Computed values

1. o-ZrO2 (Pca2₁, polar), biaxially strained (0%) (001) film, monodomain state, direction 1 the long axis and direction 3 the polar axis, with P measured from fluorite: PBEsol (remark: not checked against measurements) elastic stiffness C44 82 GPa, elastic stiffness C55 85 GPa, elastic stiffness C66 121 GPa
2. low-density non-crystalline InGaZnO4 (mass density 5.53 g/cm³), O atom (bonded to 3 In and 1 Ga; 3.15 Å from the defect) at an O vacancy holding one H (charge +1; as H on metal; the missing O was bonded to 2 In and 1 Zn; nearest metals In at 2.1 Å, In at 2.1 Å, Zn at 2.7 Å, Zn at 3.6 Å and Zn at 3.6 Å): HSE06 on r2SCAN geometries (remark: such values missed their lab check; a learned potential made the glass) ¹⁷O quadrupole coupling C_Q (eQV_zz/h) -2.46 MHz